DFT results

| Crystal | Symmetry | System | Functional | Remark | Result |
|---|---|---|---|---|---|
| CaTl3 | Pm-3m | (311) surface, 7.2 Å film | hybrid DFT (HSE06) | doubtful: it includes the strain energy of another functional's geometry | surface energy γ 0.51 J/m2 |
| In2Au2Pd3 | No. 166 | mercury atom occupying a gold lattice site (Hg(Au)), 1 in 8 | DFT (r2SCAN) | - | D(E) averaged from about 0.4 eV below to about 0.4 eV above EF 0.329 states/eV per atom |